Computed values

With r²SCAN+rVV10, we obtain for Cs$_2$CoVSe$_4$ (No. 70) an electrons per atom (filled shells, Cs 5p) of 6.0, a band centre from the valence band top (filled shells, Cs 5p) of -8.91 eV, an electrons per atom (filled shells, Co 3d) of 7.6, a band centre from the valence band top (filled shells, Co 3d) of -2.50 eV, an electrons per atom (filled shells, V 3d) of 3.8 and a band centre from the valence band top (filled shells, V 3d) of -2.67 eV.

With r²SCAN+U, we obtain for TlCu$_2$O$_2$ (No. 74) an electrons per atom (filled shells, Tl 6s) of 1.7, a band centre from the valence band top (filled shells, Tl 6s) of -4.35 eV, an electrons per atom (filled shells, Tl 6p) of 0.9, a band centre from the valence band top (filled shells, Tl 6p) of -3.52 eV, an electrons per atom (filled shells, Cu 3d) of 9.4 and a band centre from the valence band top (filled shells, Cu 3d) of -3.35 eV.

With r²SCAN+U, we obtain for 2H-CsNiF$_3$ an electrons per atom (filled shells, Cs 5p) of 6.0, a band centre from the valence band top (filled shells, Cs 5p) of -5.53 eV, an electrons per atom (filled shells, Ni 3d) of 8.2, a band centre from the valence band top (filled shells, Ni 3d) of -1.72 eV, an electrons per atom (filled shells, F 2p) of 5.7 and a band centre from the valence band top (filled shells, F 2p) of -2.56 eV.

With r²SCAN, we obtain for CaAgIn3 (I4mm) an electrons per atom (filled shells, Ag 4d) of 9.8, a band centre from the Fermi level (filled shells, Ag 4d) of -5.31 eV, an electrons per atom (filled shells, In 5s) of 1.2, a band centre from the Fermi level (filled shells, In 5s) of -5.54 eV, an electrons per atom (filled shells, In 5p) of 2.4 and a band centre from the Fermi level (filled shells, In 5p) of -2.82 eV.